Formula & Symmetry & System & Functional & Result \\
\hline
Bi₃InTe₆ & P3m1 & NM calculation & r²SCAN+rVV10 & density 7.03 g/cm³; cohesive energy 2.82 eV/atom \\
barium cuprate & P6/mmm & - & r²SCAN+U & density 5.35 g/cm³; energy above competing phases 286 meV/atom \\
Ti₃Ru₁₀B₆ & P3m1 & NM calculation & DFT-r2SCAN & density 9.30 g/cm³; cohesive energy 6.36 eV/atom; states at Fermi level 0.555 per eV per atom \\
Y₃AlSb₄ & Pmm2 & NM calculation & r²SCAN+rVV10 & density 5.45 g/cm³; cohesive energy 4.47 eV/atom; states at Fermi level 0.272 per eV per atom \\
Nb3VBe4B4 & P-6m2 & - & DFT-r2SCAN & density 5.82 g/cm³; energy above competing phases 54 meV/atom; cohesive energy 5.97 eV/atom; states at Fermi level 0.10 per eV per atom \\
Sb₂SiS₆ & P3̄1c & - & r²SCAN+rVV10 & density 3.85 g/cm³; energy above competing phases 110 meV/atom; cohesive energy 3.53 eV/atom; states at Fermi level 0.27 per eV per atom \\
Na4WO5 & C2/c & - & DFT-r2SCAN & density 5.01 g/cm³; cohesive energy 4.75 eV/atom \\
Rb8Cu3Pd9S16 & P2/m & - & r²SCAN+rVV10 & density 4.54 g/cm³; energy above competing phases 28 meV/atom; cohesive energy 3.80 eV/atom \\